Calculated properties

hybrid DFT (HSE06) run on Mn-Pd compound MnPd4 (space group I4/m) (remark: not the ground state; doubtful: it includes the strain energy of another functional's geometry) finished: formation energy = -0.44 eV/atom
DFT (r2SCAN) run on Sc-Ni-Zn compound Sc3NiZn2 (space group P4/mmm), (110) face, 9.1 Å film finished: surface energy = 1.41 J/m2
evGW0@r²SCAN run on cesium sodium titanium oxide CsNaTiO3 (space group Cmcm), Ga at the Ti position (Ga_Ti), 1 in 8 finished: theoretical widest gap near the Fermi level = 4.289 eV, theoretical gap between filled and empty levels = 2.136 eV
hybrid DFT (HSE06) run on yttrium scandium aluminum oxide YSc2AlO6 (space group R3), Sn at the Al position (Sn_Al), 1 in 4 finished: theoretical widest gap near the Fermi level = 3.549 eV, theoretical gap between filled and empty levels = 1.312 eV, net spin moment of the cell = 1 μB, largest spin moment on one atom = 0.232 μB
hybrid DFT (HSE06) run on Sr-Zn-Ga compound SrZnGa2 (space group Cmcm), (001) face, 6.7 Å film (remark: doubtful: it includes the strain energy of another functional's geometry) finished: surface energy = 0.58 J/m2
hybrid DFT (HSE06) run on Rh-Au compound RhAu8 (space group I4/mmm), (110) face, 12.1 Å film finished: work function = 5.06 eV
SCAN0 run on magnesium nickel iridium oxide MgNi2IrO6 (space group R3) (remark: doubtful) finished: theoretical widest gap near the Fermi level = 1.351 eV, theoretical gap between filled and empty levels = 1.351 eV, largest spin moment on one atom = 1.680 μB
DFT (PBEsol) run on radium palladium oxide RaPdO2 (space group Cmcm), neutral vacant Pd site (Va_Pd), 32-atom cell (remark: doubtful: the moment doesn't fit the electron count, so bands are partly filled on this k-mesh) finished: net spin moment of the cell = 1.258 μB, largest spin moment on one atom = 0.233 μB
HSE03 run on SrCoO2Br (space group Cmcm) finished: largest spin moment on one atom = 1.877 μB
DFT (PBEsol) run on scandium selenide Sc2Se, (100)-oriented slab, about 7 Å thick finished: work function = 3.50 eV
DFT (r2SCAN) run on MgV2O4 (space group R3m), neutral Mg vacancy (6-fold site), 28-atom cell, from the pure elements (remark: doubtful: it includes the strain energy of another functional's geometry) finished: formation energy = 3.72 eV
DFT (PBEsol) run on Ti-Ni-Zn compound Ti2Ni9Zn (space group P4/mmm), neutral vacant Ni site (Va_Ni) (site 2 of 4), 48-atom cell finished: density of states within about 0.4 eV of the Fermi level = 0.858 states/eV per atom, spin polarisation near the Fermi level = -15.32 %, net spin moment of the cell = 3.377 μB, largest spin moment on one atom = 0.284 μB
DFT (r2SCAN) run on wolframite-type iron(II) molybdate, (001) face, 7.3 Å film finished: largest spin moment on one atom = 3.739 μB
DFT (PBEsol) run on cesium strontium bismuth bromide CsSrBiBr6 (space group P312) finished: formation energy = -1.60 eV/atom
PBEsol+DMFT run on FeTi2O5 (space group P-1), neutral Ti vacancy, 32-atom cell finished: largest lasting moment of a d shell in the paramagnet = 4.688 μB, largest instantaneous moment of a d shell = 4.719 μB
DFT (r2SCAN) run on hafnium palladium hydride Hf2PdH2 (space group I4/mmm), neutral vacant H site (Va_H), 25-atom cell finished: density of states within about 0.4 eV of the Fermi level = 0.593 states/eV per atom
DFT-LDA run on AgGaP2Se6 (space group P-31c), 2D sheet, 1 layer finished: electron affinity = 4.71 eV
DFT (r2SCAN) run on barium gold germanide BaAuGe (space group P2_13), In at the Au position (In_Au), 1 in 8 finished: density of states within about 0.4 eV of the Fermi level = 0.458 states/eV per atom
hybrid DFT (HSE06) run on rubidium silver fluoride RbAgF2 (space group R-3m), (10-10) face, 7.1 Å film finished: ionization energy = 6.19 eV
DFT (r2SCAN) run on CuAl8, (100) film, about 8 Å thick ({110} on the underlying cubic axes), with Co for the outermost Al finished: density of states within about 0.2 eV of the Fermi level = 0.775 states/eV per atom, spin polarisation near the Fermi level = -41.16 %, largest spin moment on one atom = 1.464 μB
DFT (PBEsol) run on Fe2IrRh6 (space group C2/m) finished: longitudinal speed of sound in a polycrystal = 5.875 km/s, transverse speed of sound in a polycrystal = 3.201 km/s, elastic Debye temperature = 450.2 K
DFT (PBEsol) run on Mn-Rh-Ga compound MnRh3Ga2 (space group P-3m1) finished: transverse speed of sound in a polycrystal = 2.991 km/s, elastic Debye temperature = 419.4 K
sX-LDA run on MgZnS2 (space group Pmc21) finished: theoretical band gap = 3.42 eV
DFT (PBEsol) run on Ti2Ni-type Hf2Rh, Ti at the Hf position (Ti_Hf) (6-fold site), 1 in 16 finished: substitution energy = 0.00 eV